Q: What does r2SCAN+rVV10//rev-vdW-DF2 give for the reaction Mo(CH3)I3* + H* → MoI3* + CH4* on the Mo(110) surface (remark: this method puts whole depositions too far uphill; a bond is so stretched that an adsorbate may be little more than its pieces)?
A: The reaction energy relative to isolated adsorbed species, without coadsorbate interactions is 0.42 eV.

Task: estimate the optB88-vdW//r2SCAN+rVV10 result for the reaction [C4H4S]* + Ru(tmm)(CO)3 → [C4H4S]Ru(tmm)(CO)2* + CO (Ru(tmm)(CO)3 = tricarbonyl(trimethylenemethane)ruthenium) at a full inhibitor layer of thiophene (bound by thiophene → C4H4S*; 2.5 per nm²), less one molecule per cell, on Ru(0001) (clean surface) (lateral cell area: 1.57 nm²) (remark: not checked against measurements; other bonds change too).
Answer: energy of the adsorbed products relative to the separated reactants -2.25 eV and energy of the separated products relative to the separated reactants -0.96 eV

Q: What does HSE06-D3(BJ)//r2SCAN+rVV10 give for the reaction Si-H* + MoOCl4 → Si-Cl* + MoHOCl3 on α-cristobalite SiO2(101) with 4.9 Si-H per nm² (1.63 nm² cell) (remark: not checked against measurements)?
A: The energy of the adsorbed products relative to the separated reactants is -0.96 eV, the energy of the separated products relative to the separated reactants is -0.51 eV and the reaction energy for desorption of the gaseous product is 0.46 eV.